Calculations on the calcium iron oxide CaFe₁₁O₁₆ (Pm) with r2SCAN+U yield a density of 4.81 g cm⁻³ and a signed distance to the hull of all other phases (positive above) of 30 meV/atom.